According to DFT-r2SCAN, Ta at the bcc W Σ5 (210)[001] symmetric tilt GB (on the most open W site of the GB, 1 solute/0.90 nm²) (remark: this method missed its lab check) has an energy of the segregated solute minus that of the solute on a substitutional site in bulk W of -0.34 eV.